First-principles data

When He at an interstitial site in tetragonal Ru2Al3 (space group I4/mmm, no. 139) (additional low-energy He_i geometry, neighbours Al ×1 and Ru ×1, nearest pristine-lattice Al site at 1.14 Å) is calculated with PBEsol on rescaled r²SCAN geometries (remark: not checked against measurements), the energy above the r2SCAN ground-state configuration (He coordinated by 2 Ru, ZPE not included) is 0.16 eV.
When O at an interstitial site in orthorhombic nickel monosilicide (NiSi) (space group Pnma, no. 62) (additional low-energy O_i geometry, neighbours Si ×2 and Ni ×1, nearest pristine-lattice Si site at 1.32 Å) is calculated with DFT (r2SCAN) (remark: not checked against measurements), the ZPE-uncorrected site energy measured from the r2SCAN-preferred oxygen site (coordination of 1 Si and 3 Ni) is 0.16 eV.
We ran DFT (r2SCAN) on P at an interstitial site in orthorhombic rhodium monosilicide (RhSi) (space group Pnma, no. 62) (another low-energy configuration, substitutional P on the Si sublattice with the ejected Si left off-lattice, P with 6 Rh and 2 Si neighbors and 0.07 Å from the closest Si site of the perfect crystal) (remark: not checked against measurements; the lowest interstitial has a host atom off its site, which may take a high barrier to reach) and found that its ΔE without ZPE vs. the lowest-energy r2SCAN site (P next to 6 Rh and 2 Si, host Si off-lattice) is 0.01 eV.